Computed values

CsRbSr$_{2}$As$_{2}$ [P4mm]
functional: HSE06
a-axis length: 5.475 Å
lattice constant c: 8.167 Å
theoretical density: 3.686 g/cc
mean nearest-neighbour (NN) spacing: 3.265 Å